compound & symmetry & case & theory & remark & specific surface energy [J/m2] \\
\hline
Y5ZrSb6 & C2/m & (010) surface, 12.8 Å film & rev-vdW-DF2 & doubtful: it includes the strain energy of another functional's geometry & 1.18 \\
YbAu$_2$ intermetallic & I4/mmm, No. 139 & (110) slab, 12.9 Å slab & DFT-HSE06 & doubtful: it includes the strain energy of another functional's geometry & 0.57 \\
Sc$_4$Co$_2$Au intermetallic & R-3m, No. 166 & (0001) slab, 21.3 Å slab & DFT (LDA) & doubtful: it includes the strain energy of another functional's geometry & 1.40 \\
Pt$_8$PdAl$_2$ intermetallic & C2/m, No. 12 & (001) slab, 5.9 Å slab & PET-OMat-S (machine-learned potential) & - & 1.74 \\
LaYInGa & P4mm & (110) surface, 5.2 Å film & DFT-HSE06 & doubtful: it includes the strain energy of another functional's geometry & 0.92 \\
(100) La$_2$NBi surface & P4/nmm, No. 129 & 11.9 Å slab & r²SCAN+SOC & doubtful: it includes the strain energy of another functional's geometry & 0.88 \\
LaYAg$_2$ intermetallic & Fm-3m, No. 225 & (110) slab, 13.0 Å slab & DFT-HSE06 & doubtful: it includes the strain energy of another functional's geometry & 0.90 \\
Hf$_2$MoPd intermetallic & Fm-3m, No. 225 & (110) slab, 11.5 Å slab & DFT (LDA) & doubtful: it includes the strain energy of another functional's geometry & 2.36 \\
titanium molybdenum silicide Ti$_2$Mo$_3$Si$_3$ & Ibam, No. 72 & (010) slab, 9.7 Å slab & r²SCAN+D3(BJ) & - & 3.10 \\
hafnium germanide HfGe & Cmcm, No. 63 & (010) slab, 10.0 Å slab & MACE-MPA-0 (machine-learned potential) & - & 1.41 \\
Mg2Ag3In & P-3m1 & (11-20) surface, 9.4 Å film & DFT-PBEsol & - & 0.88 \\
Mg$_6$RhBi$_2$ intermetallic & P-62m, No. 189 & (10-10) slab, 21.1 Å slab & DFT-HSE06 & doubtful: it includes the strain energy of another functional's geometry & 0.44 \\
hafnium titanium iridium oxide Hf$_2$TiIrO$_8$ & Cmm2, No. 35 & (100) slab, 10.0 Å slab & DFT-HSE06 & doubtful: it includes the strain energy of another functional's geometry & 1.33 \\
Sc2MnRh3 & Cmmm & (100) surface, 4.4 Å film & DFT-PBEsol & - & 1.89 \\
(11-20) Zn$_3$S$_2$Se surface & P3m1, No. 156 & 7.7 Å slab & Stillinger-Weber (force field) & - & 1.09 \\
(311) fluorite-type PtSn$_2$ surface & Fm-3m, No. 225 & 5.8 Å slab & DFT (LDA) & doubtful: it includes the strain energy of another functional's geometry & 1.09 \\
(010) Pb$_3$CdSSe$_3$ surface & Cm, No. 8 & 6.3 Å slab & DFT-r2SCAN & - & 0.44 \\
BaRh$_2$Zn intermetallic & R-3m, No. 166 & (11-20) slab, 6.6 Å slab & r²SCAN+SOC & - & 1.13 \\
scandium silicide Sc$_3$Si & Pnma, No. 62 & (110) slab, 8.2 Å slab & DFT-HSE06 & doubtful: it includes the strain energy of another functional's geometry & 1.43 \\
CaPd$_2$InGa intermetallic & P4/nmm, No. 129 & (100) slab, 8.7 Å slab & MS-B86bl & doubtful: it includes the strain energy of another functional's geometry & 0.91 \\
calcium cobalt antimonide CaCoSb$_2$ & P4/nmm, No. 129 & (100) slab, 8.5 Å slab & vdW-DF & doubtful: it includes the strain energy of another functional's geometry & 0.63 \\
(101) ordered TiIn$_{0.8}$Al$_{0.2}$ surface & P4/mmm, No. 123 & 8.7 Å slab & HSEsol & doubtful: it includes the strain energy of another functional's geometry & 1.85 \\
Ta5Mo2 & I4/mmm & (101) surface, 9.6 Å film & DFT-r2SCAN & - & 3.04 \\
La$_2$Ni$_2$Ga intermetallic & Cmmm, No. 65 & (100) slab, 9.8 Å slab & DFT-HSE06 & doubtful: it includes the strain energy of another functional's geometry & 1.11 \\